At the r2SCAN + SOC level, BaNb2O6 in C2221 shows a valence spin splitting of 0.00 meV and a conduction spin splitting of 1 meV.
At the r2SCAN + SOC level, Be2InO2(PO4) in No. 15 shows a valence spin splitting of 0.00 meV, a valence spin splitting coefficient α of 0.00 eV Å, a conduction spin splitting of 0.00 meV and a conduction spin splitting coefficient α of 0.00 eV Å.
According to r2SCAN + SOC, NaLuRuH6 in No. 216 has a valence spin splitting of 53 meV and a conduction spin splitting of 0.00 meV.
According to r2SCAN + SOC, niobium oxynitride in No. 43 has a valence spin splitting of 0.00 meV, a conduction spin splitting of 0.00 meV and a conduction spin splitting coefficient α of 0.06 eV Å.
At the r2SCAN + SOC level, CsSn2Cl5 in No. 140 shows a valence spin splitting of 0.00 meV, a valence spin splitting coefficient α of 0.00 eV Å, a conduction spin splitting of 0.00 meV and a conduction spin splitting coefficient α of 0.00 eV Å.
At the r2SCAN + SOC level, LiRhZrO4 in Imma shows a valence spin splitting of 0.00 meV, a valence spin splitting coefficient α of 0.00 eV Å, a conduction spin splitting of 0.00 meV and a conduction spin splitting coefficient α of 0.00 eV Å.
According to r2SCAN + SOC, RbLiZrS3 in No. 63 has a valence spin splitting of 0.00 meV, a valence spin splitting coefficient α of 0.00 eV Å, a conduction spin splitting of 0.00 meV and a conduction spin splitting coefficient α of 0.00 eV Å.
At the r2SCAN + SOC level, AcP2O6Cl in No. 15 shows a valence spin splitting of 0.00 meV, a valence spin splitting coefficient α of 0.00 eV Å, a conduction spin splitting of 0.00 meV and a conduction spin splitting coefficient α of 0.00 eV Å.
At the r2SCAN + SOC level, ScTeCl in No. 59 shows a valence spin splitting of 0.00 meV, a valence spin splitting coefficient α of 0.00 eV Å, a conduction spin splitting of 0.00 meV and a conduction spin splitting coefficient α of 0.00 eV Å.
At the r2SCAN + SOC level, Ge2OF2 in C2/m shows a valence spin splitting of 0.00 meV, a valence spin splitting coefficient α of 0.00 eV Å, a conduction spin splitting of 0.00 meV and a conduction spin splitting coefficient α of 0.00 eV Å.
At the r2SCAN + SOC level, C13H14O3S in No. 2 shows a valence spin splitting of 0.00 meV, a valence spin splitting coefficient α of 0.00 eV Å, a conduction spin splitting of 0.00 meV and a conduction spin splitting coefficient α of 0.00 eV Å.
At the r2SCAN + SOC level, NaLiSr2Br6 in No. 146 shows a valence spin splitting of 0.00 meV and a conduction spin splitting of 0.00 meV.
According to r2SCAN + SOC, BiNbO4 in I41/a has a valence spin splitting of 0.00 meV, a valence spin splitting coefficient α of 0.00 eV Å, a conduction spin splitting of 0.00 meV and a conduction spin splitting coefficient α of 0.00 eV Å.
According to r2SCAN + SOC, Na3P in P63cm has a valence spin splitting of 0.00 meV and a conduction spin splitting of 0.00 meV.
According to r2SCAN + SOC, Na2Cd2Se2S in No. 12 has a valence spin splitting of 0.00 meV, a valence spin splitting coefficient α of 0.00 eV Å, a conduction spin splitting of 0.00 meV and a conduction spin splitting coefficient α of 0.00 eV Å.
According to r2SCAN + SOC, Tl2SrTa2O7 in C2/m has a valence spin splitting of 0.00 meV, a valence spin splitting coefficient α of 0.00 eV Å, a conduction spin splitting of 0.00 meV and a conduction spin splitting coefficient α of 0.00 eV Å.
At the r2SCAN + SOC level, CdTeO4 in P2/c shows a valence spin splitting of 0.00 meV, a valence spin splitting coefficient α of 0.00 eV Å, a conduction spin splitting of 0.00 meV and a conduction spin splitting coefficient α of 0.00 eV Å.
At the r2SCAN + SOC level, bismuth sulfide bromide in No. 62 shows a valence spin splitting of 0.00 meV, a valence spin splitting coefficient α of 0.00 eV Å, a conduction spin splitting of 0.00 meV and a conduction spin splitting coefficient α of 0.00 eV Å.
At the r2SCAN + SOC level, NaH3 in No. 12 shows a valence spin splitting of 0.00 meV, a valence spin splitting coefficient α of 0.00 eV Å, a conduction spin splitting of 0.00 meV and a conduction spin splitting coefficient α of 0.00 eV Å.
According to r2SCAN + SOC, C5H12ClN in P21/c has a valence spin splitting of 0.00 meV, a valence spin splitting coefficient α of 0.00 eV Å, a conduction spin splitting of 0.00 meV and a conduction spin splitting coefficient α of 0.00 eV Å.
According to r2SCAN + SOC, Li15(NH)7(NH2) in No. 7 has a valence spin splitting of 0.00 meV and a conduction spin splitting of 0.00 meV.
According to r2SCAN + SOC, HgZnTe2 in No. 26 has a valence spin splitting of 0.00 meV, a valence spin splitting coefficient α of 0.40 eV Å, a conduction spin splitting of 0.00 meV and a conduction spin splitting coefficient α of 0.54 eV Å.
At the r2SCAN + SOC level, Hf2Ni2GaBi in No. 122 shows a valence spin splitting of 4 meV, a valence spin splitting coefficient α of 0.13 eV Å, a conduction spin splitting of 6 meV and a conduction spin splitting coefficient α of 0.18 eV Å.
According to r2SCAN + SOC, VC10O6N3H8 in No. 5 has a valence spin splitting of 0.00 meV and a conduction spin splitting of 1 meV.
At the r2SCAN + SOC level, SrYCoO4 in No. 5 shows a valence spin splitting of 4 meV, a conduction spin splitting of 0.00 meV and a conduction spin splitting coefficient α of 0.05 eV Å.
According to r2SCAN + SOC, GST124 in No. 55 has a valence spin splitting of 0.00 meV, a valence spin splitting coefficient α of 0.00 eV Å, a conduction spin splitting of 0.00 meV and a conduction spin splitting coefficient α of 0.00 eV Å.
According to r2SCAN + SOC, LaInTe2 in R-3m has a valence spin splitting of 0.00 meV, a valence spin splitting coefficient α of 0.00 eV Å, a conduction spin splitting of 0.00 meV and a conduction spin splitting coefficient α of 0.00 eV Å.
At the r2SCAN + SOC level, Na2Te2O5 in C2/c shows a valence spin splitting of 0.00 meV, a valence spin splitting coefficient α of 0.00 eV Å, a conduction spin splitting of 0.00 meV and a conduction spin splitting coefficient α of 0.00 eV Å.
According to r2SCAN + SOC, Cs2Pt(CN)4Br2 in No. 15 has a valence spin splitting of 0.00 meV, a valence spin splitting coefficient α of 0.00 eV Å, a conduction spin splitting of 0.00 meV and a conduction spin splitting coefficient α of 0.00 eV Å.
At the r2SCAN + SOC level, Na3Tl(TeO3)2 in No. 147 shows a valence spin splitting of 0.00 meV, a valence spin splitting coefficient α of 0.00 eV Å, a conduction spin splitting of 0.00 meV and a conduction spin splitting coefficient α of 0.00 eV Å.
At the r2SCAN + SOC level, LaWO4Br in C2/m shows a valence spin splitting of 0.00 meV, a valence spin splitting coefficient α of 0.00 eV Å, a conduction spin splitting of 0.00 meV and a conduction spin splitting coefficient α of 0.00 eV Å.
At the r2SCAN + SOC level, Sr3Ga2HfO8 in P-3m1 shows a valence spin splitting of 0.00 meV, a valence spin splitting coefficient α of 0.00 eV Å, a conduction spin splitting of 0.00 meV and a conduction spin splitting coefficient α of 0.00 eV Å.